formula	symmetry	case	functional	remark	result
orthorhombic Ta-Nb-Ru compound Ta2NbRu9	Cmmm, orthorhombic	-	PBEsol	-	density of electronic states g(E) within roughly 0.4 eV on either side of the Fermi level 1.084 states/eV per atom
cubic NbNiSi (niobium nickel silicide)	F-43m, cubic	neutral Ni-on-Nb antisite defect, 24 atoms per supercell	PW91	-	density of electronic states g(E) within roughly 0.4 eV on either side of the Fermi level 0.676 states/eV per atom
cubic Ni-Mn-Al compound Ni4MnAl3	Im-3m, cubic	-	PBE	not the ground state	density of electronic states g(E) within roughly 0.4 eV on either side of the Fermi level 0.585 states/eV per atom; spin polarization ratio near the Fermi energy -24.38 %; largest atomic spin magnetic moment 3.140 μB
OsSe2	Pa-3	Bi substituting for Se, 1 in 16	r2SCAN	doubtful	density of electronic states g(E) within roughly 0.4 eV on either side of the Fermi level 0.248 states/eV per atom